DFT results

[HSE06] Ga vacancy (V_Ga) near the heterojunction of pseudomorphic Al₀.₅Ga₀.₅N with GaN(0001), d = 1.0 Å from interface 1 into GaN, (0001) Ga-face of GaN abutting Al₀.₅Ga₀.₅N, NN: 4 N (remark: one site in one model; shallow levels aren't counted; the defect moves or rebonds away from this site; includes a wider rearrangement of the stack): energetically favoured charge state with E_F at the top of the GaN valence band = 3 e, most stable defect charge when the Fermi energy is at the bottom of the GaN conduction band = -3 e